At the DFT-PBEsol level, Au2Pd3In [P-6m2] shows a minimum optical phonon frequency ω_min at the Γ point (imaginary modes negative) of 25.70 1/cm.

At the r²SCAN+rVV10 level, beta-lead(II) oxide (+1% biaxial strain in the (100) plane) shows a minimum optical phonon frequency ω_min at the Γ point (imaginary modes negative) of 42.28 1/cm.

According to DFT-PBEsol, CdSbP [I212121] has a minimum optical phonon frequency ω_min at the Γ point (imaginary modes negative) of 46.50 1/cm.

At the rev-vdW-DF2 level, intermetallic RhSn2 [Fm-3m] (+1% biaxial strain in the (001) plane) shows a minimum optical phonon frequency ω_min at the Γ point (imaginary modes negative) of 126.2 1/cm.

At the DFT-r2SCAN level, La3P2Se [Immm] (on the lattice of La3P2S) shows a minimum optical phonon frequency ω_min at the Γ point (imaginary modes negative) of 93.08 1/cm.

At the DFT-r2SCAN level, ramsdellite-type titanium dioxide (at 10 GPa) shows a minimum optical phonon frequency ω_min at the Γ point (imaginary modes negative) of 102.0 1/cm.

At the GFN1-xTB (tight binding) level, tetradymite-type Bi2Te2Se (+3.6% shear strain between [11-20] and [1-100]) shows a minimum optical phonon frequency ω_min at the Γ point (imaginary modes negative) of 41.03 1/cm.

At the DFT-PBEsol level, KPdO6Br [P312] shows a minimum optical phonon frequency ω_min at the Γ point (imaginary modes negative) of 102.9 1/cm, a ⟨ε_∞⟩ of 5.167 and a n_avg (long-wavelength limit, mean over directions) of 2.273.

At the DFT-r2SCAN level, the iron aluminum silicide Fe2AlSi [P4/mmm] (-3.6% biaxial strain in the (100) plane) shows a minimum optical phonon frequency ω_min at the Γ point (imaginary modes negative) of 237.4 1/cm.

At the PET-OMat-S (machine-learned potential) level, intermetallic Zr2FeHg [P4/mmm] shows a minimum optical phonon frequency ω_min at the Γ point (imaginary modes negative) of 79.02 1/cm.

At the DFT-HSE06 level, ScPtNiGa [P-6m2] shows a minimum optical phonon frequency ω_min at the Γ point (imaginary modes negative) of 69.38 1/cm.

At the PET-OMat-S (machine-learned potential) level, the tantalum tungsten molybdenum phosphide TaW2MoP4 [P-6m2] shows a minimum optical phonon frequency ω_min at the Γ point (imaginary modes negative) of 93.02 1/cm.

According to DFT-PBEsol, Mg2PbSiSb4 [I-4] (+1.6% biaxial strain in the (001) plane) has a minimum optical phonon frequency ω_min at the Γ point (imaginary modes negative) of 34.59 1/cm.

According to MACE-MPA-0 (machine-learned potential), BaLaNO [R3m] has a minimum optical phonon frequency ω_min at the Γ point (imaginary modes negative) of 54.03 1/cm.

According to DFT-HSE06, double perovskite Ba2ScNbO6 has a minimum optical phonon frequency ω_min at the Γ point (imaginary modes negative) of 107.5 1/cm.

According to DFT-PBEsol, 3R-silver indium oxide has a minimum optical phonon frequency ω_min at the Γ point (imaginary modes negative) of 82.85 1/cm.